Computed values

Compound & Symmetry & Functional & Result \\
\hline
Fe9ScV2 & R-3m, #166 & r2SCAN & magnetisation 1.16 T; spin polarisation at Fermi level -47 % \\
AsEuPt & I4_1md, #109 & r2SCAN & states at the Fermi level 0.73 per eV per atom \\
IrNi2Sb6 & P-31m, #162 & r2SCAN & colour CIELAB (L*) 84; colour CIELAB (a*) -2; colour CIELAB (b*) 0.00; colour CIELAB (C*) 2 \\
Ni3Zr2 & Cmce, #64 & r2SCAN & resistivity times mean free path along worst axis 16.6 ×10⁻¹⁶ Ω m² \\